First-principles data

amorphous In-Ga-Zn-O (In:Ga:Zn = 3:1:2), Zn atom (bonded to 4 O; 3.25 Å from the defect) at an O vacancy holding one H (charge -1; as H on metal; the missing O was bonded to 3 In and 1 Ga; nearest metals In at 2.0 Å, Ga at 2.1 Å, In at 2.2 Å, In at 2.2 Å and Zn at 3.3 Å)
functional: DFT (r2SCAN)
remark: such values missed their lab check; a learned potential made the glass; it may ionize in a larger cell; metals trap two of the electrons, and in HSE06 such forms are almost never as stable as charge +1
quadrupole coupling C_Q of ⁶⁷Zn: 10.0 MHz
field-gradient asymmetry η: 0.43

P-4m2 phase of Si3Ge with bismuth substituted for 3.12% of its germanium atoms (3.8×10²⁰ dopants per cm³), ordered alloy, periodically repeated neutral dopants, lattice constants fixed at the undoped r2SCAN values, no SOC
functional: TASK on r2SCAN geometries
remark: not checked against measurements
number of free electrons per dopant: 1

C54 TiSi2(001)/TiN(111) (N-terminated) coincidence interface with Cl at a substitutional Si site, one solute per 1.38 nm² of interface, 7:19 surface-cell match, rotation angle 4.2°, TiN under -3.1% and -3.6% in-plane strain, a shortest, c longest
functional: DFT (r2SCAN)
remark: not checked against measurements; an idealized interface, with no sites tried inside the TiN; may depend strongly on the coverage; the host has moments that may be an artifact; the conductor would break within itself first; the fracture surfaces are metastable
free-surface segregation energy from a substitutional site in bulk TiSi2 (negative if bound) (solute on the TiSi2 fracture surface): -4.39 eV

amorphous In-Ga-Zn-O (In:Ga:Zn = 4:1:1), Zn atom (bonded to 5 O; 3.54 Å from the defect) at interstitial H (charge -1; as a hydroxyl; nearest metals In at 2.6 Å, In at 2.7 Å, In at 2.7 Å, In at 2.7 Å and In at 2.7 Å)
functional: LAK on r2SCAN geometries
remark: such values missed their lab check; a learned potential made the glass; the structure isn't a minimum in HSE06; it may ionize in a larger cell; metals trap two of the electrons, and in HSE06 such forms are almost never as stable as charge +1
quadrupole coupling C_Q of ⁶⁷Zn: -19.5 MHz

wurtzite beryllium oxide (No. 186), Au_Be
functional: DFT (r2SCAN)
remark: the spin is unsure
local moment on the Au atom (charge 0, in its PAW sphere): 0.50 μB

the gas-phase insertion WOF4 + SiF2 → WO(SiF3)F3
functional: ωB97X-D3(BJ)
Hirshfeld charge on the W in the product: 0.84 e
Hirshfeld charge on the Si in the product: 0.47 e

perovskite SrZrO3 with 1 Sc and 1 Ta both substituting for Zr per 8 formula units, most stable of the configurations tested, unstressed P-1 structure
functional: DD-PBE0 on r2SCAN+rVV10 geometries
remark: not checked against measurements
computed band gap: 5.34 eV

gaseous Ga(CH2SiMe3)Cl2, name: dichloro(trimethylsilylmethyl)gallium
functional: binary-encounter-Bethe (BEB) theory on G0W0 levels//ωB97X-D3(BJ)
remark: not checked against measurements
electron energy at the peak of the ionization cross section: 70 eV

amorphous In-Ga-Zn oxide (In:Ga:Zn = 1:3:6), O atom (neighbours Zn at 1.87 Å (which has 4 O), Zn at 1.97 Å (4 O), Zn at 2.03 Å (4 O), In at 2.23 Å (5 O); 3.72 Å from the defect) at an O vacancy (charge +2; the missing O was bonded to 1 In and 3 Zn; nearest metals Zn at 2.0 Å, Zn at 2.0 Å, In at 2.4 Å, Zn at 2.5 Å and Zn at 2.9 Å)
functional: r2SCAN with half a core hole
remark: such values missed their lab check; a learned potential made the glass
shift of the onset of the O K-edge absorption (relative to the same atom without the defect): 0.07 eV
shift of the centroid of the O K-edge absorption (relative to the same atom without the defect): 0.04 eV

AlMe2(OiPr) adsorbed on bare Al(111), molecular adsorption, coverage 0.91 nm⁻²
functional: r2SCAN+rVV10
remark: some Bader basins are ill defined
net Bader charge on the adsorbate: -0.36 e

AlN (aluminum nitride), Cr_Al, net charge -1, S = 2 spin state, roughly trigonal (C_3v)
functional: PBEsol on HSE06 geometries
net spin on all the Al atoms: 0.25 electrons
net spin on all the Cr atoms: 3.40 electrons
net spin on all the N atoms: 0.35 electrons

gas-phase protonolysis transition state [SiH3N(CH3)2 + CH3SH → SiH2(N(CH3)2)(SCH3) + H2], via the spin-singlet route
functional: ωB97X-D3(BJ)
Si-H distance (breaking bond): 1.77 Å
Si-H Mayer bond order (breaking bond): 0.40
H-S distance (breaking bond): 1.74 Å
H-S Mayer bond order (breaking bond): 0.33
Si-S distance (forming bond): 2.45 Å
Si-S Mayer bond order (forming bond): 0.64

dissociation of adsorbed Si3H8 into adsorbed SiH3SiHSiH3 and H on the Si-terminated C54-TiSi2(111) surface precovered with 3.7 N(CH3)2/nm², in-plane cell area 1.36 nm²
functional: harmonic transition-state theory on rev-vdW-DF2
remark: this method missed its lab check on clean surfaces' barriers; an adsorbed state may be short-lived; it may split as it lands; the layer rearranges into a higher form than its reference, and a lower one may exist
log10 of the forward rate constant in s⁻¹ (200 °C): 5.1
log10 of the forward rate constant in s⁻¹ (300 °C): 6.1
log10 of the forward rate constant in s⁻¹ (400 °C): 6.8

elementary step SiI3OCH(CH2N(CH3)2)(CH3)* → SiI3* + dmap* on Ni/Si-terminated NiSi(010), axis setting b < a < c, dmap: 1-dimethylamino-2-propoxide
functional: harmonic transition-state theory on r2SCAN+rVV10//rev-vdW-DF2
remark: the same calculation in rev-vdW-DF2 missed its lab check on barriers; the path may rise further; it probably has a faster way to split; only an estimate, as no saddle converged
log10 of the reaction probability per collision from the gas (300 °C): 0.0

amorphous gallium zinc oxide with an atomic Ga:Zn ratio of 1:1, Ga atom (bonded to 4 O at 1.81 to 1.92 Å) (the 5th highest in coupling of 6 such), defect-free quenched configuration #3
functional: DFT (r2SCAN)
remark: such values missed their lab check; a learned potential made the glass
quadrupole coupling C_Q of ⁷¹Ga: -16.4 MHz
field-gradient asymmetry η: 0.64

gas-phase abstraction Ru(MeCp)2 + OH → Ru(cyclo[C(CH2)CHCHCHCH])(MeCp) + H2O
functional: transition-state theory with Eckart tunneling on r2SCAN-D4//ωB97X-D3(BJ)
remark: not checked against measurements; overstated, as the saddle lies below the reactants
log10 of the rate constant in cm³ molecule⁻¹ s⁻¹ (100 °C, high-pressure limit): -9.3
log10 of the rate constant in cm³ molecule⁻¹ s⁻¹ (200 °C, high-pressure limit): -9.5
log10 of the rate constant in cm³ molecule⁻¹ s⁻¹ (300 °C, high-pressure limit): -9.8
log10 of the rate constant in cm³ molecule⁻¹ s⁻¹ (400 °C, high-pressure limit): -10.2